HSE gives La on Hf's site next to Mg on Hf's site in HfO2 (space group Pca21) (charge 0, spin 1/2, about C1 symmetry, nucleus: La with 8 O at 2.19 to 2.99 Å, part of the defect, 4.04 Å from the atom with the most spin) (remark: the electron may be partly the host's own) a spin density integrated over the atom's Voronoi cell of 0.000 electrons.
PBEsol on HSE06 geometries gives a defect pair of B at the C position and P at the Si position in 4H-silicon carbide (4H polytype, charge +1, spin 1/2, on the quasi-cubic site of C and the quasi-cubic site of Si, about C1 symmetry, nucleus: P with 3 C at 1.82 Å and 1 B at 1.87 Å, part of the defect, 1.87 Å from the atom with the most spin) a spin density integrated over the atom's Voronoi cell of 0.007 electrons.
PBEsol on HSE06 geometries predicts that a defect pair of La at the Hf position and Ta at the Hf position in HfZrO4 (HZO) (space group Pc, monoclinic) (polar orthorhombic phase, Hf and Zr in alternate (001) planes, charge -1, spin 1/2, about C1 symmetry, nucleus: Ta with 7 O at 1.97 to 2.32 Å, part of the defect and with the most spin) has a spin density integrated over the atom's Voronoi cell of 0.527 electrons.